Computed values

Calculations on CsKLi2Se2 [P4mm, no. 99] with LDA yield a hole effective mass (harmonic mean over directions) of 0.820 m0.

Calculations on Cs2Al2Se3S [Pm, no. 6] with vdW-DF-cx (remark: doubtful: it includes the strain energy of another functional's geometry) yield a formation energy from the elements of -1.2 eV atom⁻¹.

Calculations on Mg2TiAl [F222, no. 22] with PBEsol+SOC (remark: doubtful: it includes the strain energy of another functional's geometry) yield a mixing enthalpy with respect to I4/mmm Ti3Al and I4/mmm Mg3Al of 165.1 meV atom⁻¹.

With MS-PBEl, we obtain for NbRuPd [P6_3/mmc, no. 194] a volume of 15 A^3/atom.